Calculated properties

Formula; Space group; Case; Theory; Remark; Result
InCu2Ba; R-3m; -; HSE06; -; density of states within about 0.4 eV of the Fermi level 0.432 states/eV per atom
CuAg2FeO4; P2/m; -; GGA-PBEsol; doubtful: the moment doesn't fit the electron count, so bands are partly filled on this k-mesh; "density of states within about 0.4 eV of the Fermi level 0.480 states/eV per atom; spin polarisation near the Fermi level -44.47 %; largest spin moment on one atom 1.417 μB"
V2RuIrRh8; C2/m; -; GGA-PBEsol; -; "density of states within about 0.4 eV of the Fermi level 0.923 states/eV per atom; shear modulus (Hill average) 173.2 GPa; Young's modulus (Hill average) 434.7 GPa; highest zone-centre vibration of the computed cell 273.6 cm⁻¹; energy of mixing from VIrRh4 and VRuRh4 in the Cmmm structure -0.893 meV/atom; Poisson's ratio (Hill average) 0.255"
Al3Pd2Ba; P6/mmm; Ni_Pd center, 1 out of 12; SCAN+rVV10; -; density of states within about 0.4 eV of the Fermi level 0.615 states/eV per atom
Al3IrTi; Pm-3m; V_Ti^0 center, periodic cell with 30 atoms; v2-sregTM; -; "density of states within about 0.4 eV of the Fermi level 0.632 states/eV per atom; spin polarisation near the Fermi level 14.15 %; net spin moment of the cell 2.055 μB; largest spin moment on one atom 0.317 μB"
Pt3S2Se2Te2; P3m1; -; OFR2; -; density of states within about 0.4 eV of the Fermi level 0.320 states/eV per atom
AlNiSc; P31m; -; HSE06; -; density of states within about 0.4 eV of the Fermi level 0.523 states/eV per atom
Sc4CuC2Sb; P-6m2; -; LDA; -; density of states within about 0.4 eV of the Fermi level 0.490 states/eV per atom